Computed values

formula & space group & case & theory & remark & ρ$_{res}$ [uOhm cm] & concentration-normalised residual resistivity of the defects [μΩ cm per % of sites] \\
\hline
Mo & Im-3m & randomly placed S atoms on Mo sites, 3.0 per 100 lattice sites, atoms at rest, averaged over directions & PBEsol + Kubo-Greenwood & - & 27.0 & 9.0 \\
tetragonal CuAl$_2$ & No. 140 & random distribution of Ge on the Al sublattice, 11.9 defects per 100 lattice sites, i.e. 18% of the Al sublattice, static lattice, directionally averaged & LDA + Kubo-Greenwood on PBEsol geometries & - & 13.1 & 1.1 \\
cubic Ta & No. 229 & random distribution of Ti on the Ta sublattice, N$_{defects}$/N$_{sites}$ = 25.0/100, static ions, directional average & PBEsol + Kubo-Greenwood & spin-orbit coupling, which is left out, would probably raise it & 13.8 & 0.55 \\
cubic Ir & No. 225 & random distribution of Ru on the Ir sublattice, N$_{defects}$/N$_{sites}$ = 5.8/100, static ions, directional average & PBEsol + Kubo-Greenwood & the extrapolation to zero broadening is over 20% unsure; spin-orbit coupling, which is left out, would probably raise it & 0.86 & 0.15 \\